DFT results

We ran r2SCAN on Sc$_{6}$Pt$_{5}$Ag intermetallic [Immm, #71] and found that its nearest neighbours (Sc–Pt) is 2.79 Å and its nearest neighbours (Sc–Ag) is 2.89 Å.

We ran r2SCAN+U on the cobalt protactinium uranium oxide Co$_{2}$PaUO$_{8}$ [I-4m2, #119] and found that its nearest neighbours (Co–O) is 1.84 Å, its nearest neighbours (U–O) is 2.06 Å and its nearest neighbours (Pa–O) is 2.15 Å.

When the yttrium ruthenium phosphide YRuP [P-62m, #189] is calculated with r2SCAN, the nearest neighbours (Ru–P) is 2.47 Å and the nearest neighbours (Y–P) is 2.79 Å.

We ran r2SCAN on Co$_{2}$LaGeB [I4mm, #107] and found that its nearest neighbours (Co–B) is 1.99 Å, its nearest neighbours (Co–Ge) is 2.30 Å and its nearest neighbours (La–Co) is 3.08 Å.

When Y6CoBi2 [Imm2] is calculated with r2SCAN+rVV10, the nearest neighbours (Y–Co) is 2.76 Å and the nearest neighbours (Y–Bi) is 3.25 Å.

We ran r2SCAN on hexagonal ThFr2F6 [P-62m, #189] and found that its nearest neighbours (Th–F) is 2.28 Å and its nearest neighbours (Fr–F) is 3.04 Å.

We ran r2SCAN on Hf4AuGa3 [Pmm2] and found that its nearest neighbours (Ga–Ga) is 2.53 Å, its nearest neighbours (Au–Ga) is 2.60 Å and its nearest neighbours (Hf–Ga) is 2.75 Å.

When the lithium manganese tantalum sulfide Li$_{3}$Mn$_{2}$TaS$_{6}$ [C2/m, #12] is calculated with r2SCAN, the nearest neighbours (Ta–S) is 2.46 Å, the nearest neighbours (Mn–S) is 2.56 Å and the nearest neighbours (Li–S) is 2.58 Å.